Simulation summary

Ge on Si's site next to vanadium (V, which isn't a vacancy) on Si's site in 4H-SiC in P63mc (4H polytype, charge 0, spin 1/2, on the hexagonal site of Si and the quasi-cubic site of Si, about Cs symmetry, nucleus: C with 3 Si at 1.86 to 1.89 Å and 1 V at 1.95 Å, 1.95 Å from the atom with the most spin) was studied in HSE06, where its isotropic ¹³C hyperfine coupling a equals -18.6 MHz, its axial ¹³C hyperfine coupling b (A∥ = a + 2b) equals -0.86 MHz, its net spin on the atom (in its Voronoi cell) equals -0.022 electrons, its net s spin on the atom (in its PAW sphere) equals -0.003 electrons and its net p spin on the atom (in its PAW sphere) equals -0.021 electrons.
A silicon-vacancy complex (Si(C)–Va(C)) in cubic diamond (C) (charge +1, spin 1/2, about C2h symmetry, nucleus: C with 4 C at 1.54 to 1.56 Å, 2.49 Å from the atom with the most spin, mean of 2 alike) was studied in DD-PBE0 on HSE06 geometries, where its isotropic ¹³C hyperfine coupling a equals 6.44 MHz, its axial ¹³C hyperfine coupling b (A∥ = a + 2b) equals 2.19 MHz and its net spin on the atom (in its Voronoi cell) equals 0.014 electrons.